| formula | system | functional | remark | initial-state oxygen 1s core-electron binding energy minus its mean value in the film without defects [eV] | initial-state O 1s core-level binding energy shift relative to the same atom in the defect-free structure [eV] |
|---|---|---|---|---|---|
| amorphous multicomponent oxide with In, Ga and Zn cations in a mole ratio of 3:1:1 | O atom (bonded to 4 In; 3.11 Å from the defect) at interstitial H (charge -1; as a hydroxyl; nearest metals Ga at 2.4 Å, In at 2.5 Å, In at 2.6 Å, Ga at 2.9 Å and In at 3.1 Å) | r²SCAN | not checked against measurements; a learned potential made the glass; it may ionize in a larger cell; metals trap two of the electrons, and in HSE06 such forms are almost never as stable as charge +1; includes a lasting rearrangement of the glass; without the cell's charged background, about 0.2 eV higher per unit of positive charge; with the core hole its sign may differ | -0.66 | -0.55 |